Computed values

* LaAu2 (I4/mmm): DFT-PBEsol phonon-limited resistivity at 300 K 18.7 μΩ cm
* orthorhombic lead titanate (PbTiO3) (No. 63): r2SCAN, of the electrons alone, at long wavelengths birefringence 0.078, refractive index 2.670; vs observed: PbTiO3 (P4mm): refractive index 2.6977 (at 589 nm)
* tetragonal silica (SiO2) (No. 119): r2SCAN+rVV10 formation energy -3.02 eV/atom; vs observed: SiO2 (low-temperature quartz, P3121): formation enthalpy -911.5 kJ/mol (298 K)
* Ti2NbRe (Fm-3m): r2SCAN, from the optical spectrum plasma energy of the free electrons 5.34 eV
* Zr3Mo3BP2 (P-62m): DFT-r2SCAN root-mean-square Fermi velocity 2.25 10⁵ m/s, ratio of the highest to the lowest plasma frequency 1.36
* rhombohedral Cu4 K1 P2 (No. 166), wavelength: 633, thickness: 10: DFT-PBE yellowness b* -2, chroma C* 5, share of sunlight that a flat surface absorbs 55 %, share of daylight that a film 10 nm thick passes 32 %, width of the hyperbolic range of photon energy 0.97 eV
* rhombohedral In1 O6 Sb1 Zn2 (No. 146): DFT-r2SCAN net magnetic moment 0.00 μB/atom
* monoclinic O6 Pb3 Se1 (No. 11): r2SCAN+rVV10 volume 16.8 Å³/atom
* Hf6CoTe2 (P-62m): r2SCAN+rVV10, from the Fermi surface mean plasma frequency 3.39 eV
* monoclinic O11 P2 Si1 Sn2 Tl4 (No. 4): r2SCAN+rVV10 formation energy -1.91 eV/atom
* CsIr2Bi2 (I4/mmm): DFT-r2SCAN formation energy -0.09 eV/atom
* Hg3TiTcO3F7 (Pc): DFT-r2SCAN volume 17.1 Å³/atom
* tetragonal Ca1 In2 Sn1 (No. 123): DFT-r2SCAN formation energy -0.41 eV/atom
* monoclinic Co2 Cr1 O6 (No. 12): DFT-r2SCAN largest atomic moment 1.67 μB, magnetisation 0.00 T, size of the spin polarisation at Fermi level 100 %, lead of parallel spins over the best other order 33 meV per magnetic atom
* CuNBr (P-3m1): r2SCAN+D4 density 4.06 g/cm³, energy above competing phases 11 meV/atom
* tetragonal B2 Be1 Se4 (No. 84): DFT-r2SCAN (remark: without LO-TO splitting) highest zone-center phonon frequency 841 cm-1
* monoclinic Na2 O3 Ti1 (No. 15): HSE06, of the electrons alone, at long wavelengths birefringence 0.269, refractive index 1.913
* orthorhombic Ni1 P1 Ta1 (No. 62): DFT-r2SCAN calculated band gap 0.00 eV
* LuHf2Ru3Si3 (Ima2): r2SCAN+rVV10 formation energy -0.98 eV/atom
* orthorhombic lithium hexaboride (LiB6) (No. 65): DFT-r2SCAN density 2.30 g/cm³, energy above competing phases -15 meV/atom, cohesive energy 5.71 eV/atom
* TlGeSbTe3 (P3m1): r2SCAN+rVV10 lowest optical vibration at Γ 43 cm⁻¹, highest vibration at Γ, with the longitudinal shift 167 cm⁻¹
* monoclinic thallium pertechnetate (TlTcO4) (No. 14): r2SCAN+rVV10 largest Brillouin figure n⁷p²/ρv 1675.8 10⁻⁹ m² s/kg, change of the mean refractive index with pressure 52.38 10⁻³ per GPa, largest stress-optic coefficient 44.81 per TPa, largest acousto-optic figure of merit for longitudinal sound 148.3 10⁻¹⁵ s³/kg
* trigonal Ba1 Cd2 P2 (No. 164), temperature: 300: self-consistent phonons (a learned potential corrected by r2SCAN, on DFT's structure as the potential relaxed it when warm) lowest static frequency in the superlattice at 300 K by SCPH in a potential corrected to r2SCAN 25 cm⁻¹, static frequency of the softest mode that doubles the cell at 300 K by SCPH in a potential corrected to r2SCAN 41 cm⁻¹, static frequency of the lowest optical mode at Γ at 300 K by SCPH in a potential corrected to r2SCAN 68 cm⁻¹, anharmonicity σ at 300 K by SCPH in a potential corrected to r2SCAN 0.25, volume at 300 K by SCPH in a potential corrected to r2SCAN 26.08 Å³ per atom, vibrational free energy at 300 K by SCPH in a potential corrected to r2SCAN -36.7 meV per atom
* MgBe2P2 (P-3m1): r2SCAN, of the electrons alone, at long wavelengths birefringence 0.024, refractive index 2.938
* ZnBeP2Se6 (R3): r2SCAN+rVV10 volume 21.8 Å³/atom
* CrB-type niobium monoboride (No. 63): r2SCAN, for the best-conducting or the mean polarisation energy of the lowest plasmon for the best-conducting or the mean polarisation 22.05 eV
* hexagonal Na1 P1 Sr1 (No. 189): a calculation of effective masses (r2SCAN on HSE06's structure, without spin-orbit coupling) hole mass in the lightest direction 0.22 mₑ, hole mass in the heaviest direction 1.67 mₑ, holes' distance to the next band at their edge 0.24 eV, electrons' least distance to the next band, among the states near their edge 0.13 eV, holes' least distance to the next band, among the states near their edge 0.16 eV, mean mass of the heavier carrier in r2SCAN 0.53 mₑ
* tetragonal Au3 Cd4 Rh1 (No. 123): DFT (LDA) net magnetic moment 0.00 μB/atom
* orthorhombic Bi1 Cl2 S1 Tl1 (No. 62): DFT-r2SCAN electronic permittivity by r2SCAN 5.66
* tetragonal Hg4 Rb1 Tl3 (No. 123), element: Rb: PET-MAD, harmonic (on a structure that the potential relaxed and DFT didn't) lowest optical phonon at Γ (negative if imaginary) by a learned potential -16 cm⁻¹, highest phonon at Γ without the LO shift by a learned potential 94 cm⁻¹, lowest phonon among the waves that double the cell (negative if imaginary) by a learned potential -28 cm⁻¹, most imaginary phonon (negative, or 0 if there is none) by a learned potential -28 cm⁻¹, top of the phonon spectrum by a learned potential 94 cm⁻¹
* MAX-phase Sc2GaC: DFT-PBE net magnetic moment 0.00 μB/atom
* BiBr3 (P21/c): r2SCAN+D4 mean electron effective mass 0.71 m_e